First-principles data

compound & symmetry & system & method & remark & result \\
\hline
YNiAl2(100) & Cmcm, orthorhombic & outermost layer YNiAl2, subsurface YNiAl2 & DFT-r2SCAN & - & surface energy 1.80 J/m2 \\
m-hafnium dioxide & - & Al(Hf)-Ba(Hf) associate & PBE0 & the host may rearrange around Al_Hf–Ba_Hf(0); the host may rearrange around Al_Hf–Ba_Hf(-1) & transition level above valence band (0/-1) 1.22 eV \\